Formula & Space group & Case & Theory & Remark & Highest Γ-point phonon frequency [cm^-1] \\
\hline
HfAuCu$_4$ & F$\bar{4}$3m & at 8 GPa & PET-OMat-S (machine-learned potential) & without LO-TO splitting & 367 \\
Se$_2$O & C2 & - & HSE06+D3 & without LO-TO splitting & 535 \\